{"formula": "magnesium nickel silicide MgNi₂Si", "sg": "Pmmn", "xc": "PBE", "volumetric mass density [g cm⁻³]": 5.13, "E_hull (compound itself excluded from the hull) [meV atom⁻¹]": 114, "atomisation energy per atom [eV per atom]": 4.29, "D(EF) [per eV per atom]": 0.50}
{"formula": "CuTaO₂I₂", "sg": "Cmcm", "xc": "r²SCAN+rVV10", "volumetric mass density [g cm⁻³]": 6.97, "E_hull (compound itself excluded from the hull) [meV atom⁻¹]": 20, "atomisation energy per atom [eV per atom]": 5.14}
{"formula": "Sr₂CrReO₆ (strontium chromium rhenium oxide)", "sg": "I4/m", "xc": "r²SCAN+rVV10", "volumetric mass density [g cm⁻³]": 7.17, "atomisation energy per atom [eV per atom]": 5.94, "D(EF) [per eV per atom]": 0.256}
{"formula": "Na4Mg3Nb2O10", "sg": "P1", "xc": "r2SCAN", "volumetric mass density [g cm⁻³]": 3.81, "E_hull (compound itself excluded from the hull) [meV atom⁻¹]": 65, "atomisation energy per atom [eV per atom]": 5.29}
{"formula": "Ge₂Sb₂Te₅ (GST-225)", "sg": "P3m1", "experiment": "Ge2Sb2Te5 (trigonal, P-3m1): density = 6.441 g/cm³ (X-ray density)", "xc": "rev-vdW-DF2", "volumetric mass density [g cm⁻³]": 6.23}
{"formula": "cobalt beryllium silicide Co₂Be₇Si₂", "sg": "Cm", "xc": "PBE", "volumetric mass density [g cm⁻³]": 4.04, "E_hull (compound itself excluded from the hull) [meV atom⁻¹]": 49, "atomisation energy per atom [eV per atom]": 4.30, "D(EF) [per eV per atom]": 0.06}
{"formula": "potassium vanadium selenide KVSe₂", "sg": "Immm", "xc": "r²SCAN+rVV10", "volumetric mass density [g cm⁻³]": 3.54, "E_hull (compound itself excluded from the hull) [meV atom⁻¹]": 100, "atomisation energy per atom [eV per atom]": 3.91}
{"formula": "intermetallic NaPtCd₂", "sg": "Fm3̄m", "xc": "r2SCAN", "volumetric mass density [g cm⁻³]": 9.87, "atomisation energy per atom [eV per atom]": 2.53, "D(EF) [per eV per atom]": 0.33}
{"formula": "HfZrO₂F₄", "sg": "C2", "xc": "r2SCAN", "volumetric mass density [g cm⁻³]": 6.08, "E_hull (compound itself excluded from the hull) [meV atom⁻¹]": 9, "atomisation energy per atom [eV per atom]": 6.60}
{"formula": "Si₂H₆Te (disilyl telluride)", "sg": "Pnn2", "xc": "r²SCAN+rVV10", "volumetric mass density [g cm⁻³]": 2.15, "E_hull (compound itself excluded from the hull) [meV atom⁻¹]": 10, "atomisation energy per atom [eV per atom]": 2.91}
{"formula": "CuAl₂AsSe₂", "sg": "I4̄m2", "xc": "r2SCAN", "volumetric mass density [g cm⁻³]": 4.40, "E_hull (compound itself excluded from the hull) [meV atom⁻¹]": 13, "atomisation energy per atom [eV per atom]": 3.87}
{"formula": "intermetallic CsBi", "sg": "P3₁21", "xc": "PBE", "volumetric mass density [g cm⁻³]": 5.06, "E_hull (compound itself excluded from the hull) [meV atom⁻¹]": 54, "atomisation energy per atom [eV per atom]": 1.97}
{"formula": "copper aluminum oxide CuAl₃O₆", "sg": "R3", "xc": "PBE", "volumetric mass density [g cm⁻³]": 4.41, "E_hull (compound itself excluded from the hull) [meV atom⁻¹]": 69, "atomisation energy per atom [eV per atom]": 5.54}
{"formula": "LiRhH8", "sg": "I-4", "xc": "r²SCAN+D4", "volumetric mass density [g cm⁻³]": 2.31}
{"formula": "Zr5RhSb3", "sg": "P63/mcm", "xc": "PBE", "volumetric mass density [g cm⁻³]": 8.00, "E_hull (compound itself excluded from the hull) [meV atom⁻¹]": 23, "atomisation energy per atom [eV per atom]": 5.72, "D(EF) [per eV per atom]": 0.93}
{"formula": "Rb3Mn2F7", "sg": "I4/mmm", "xc": "r²SCAN+U", "volumetric mass density [g cm⁻³]": 4.13, "E_hull (compound itself excluded from the hull) [meV atom⁻¹]": 0}